r²SCAN + Landauer transport predicts that Si at the Σ5 (001) twist grain boundary in bcc W (substituting for W, 1.99 solute atoms per nm²) (remark: this method missed its lab check on pure metals' clean boundaries; may not be converged) has a specific resistance added to the clean boundary's of -0.36 fΩ m², a specific resistance of 1.65 fΩ m², a mean electron reflection probability of 59.4 % and a Landauer conductance per area of 0.3589 ×10¹⁵ S/m².

r²SCAN + Landauer transport predicts that Cu solute at the Σ5(001) twist GB in bcc Mo (substitutional solute on the Mo site, 2.01 atoms nm⁻²) (remark: this method missed its lab check on pure metals' clean boundaries; may not be converged) has a specific resistance added to the clean boundary's of -0.030 fΩ m², a specific resistance of 1.08 fΩ m², a mean electron reflection probability of 57.2 % and a Landauer conductance per area of 0.5279 ×10¹⁵ S/m².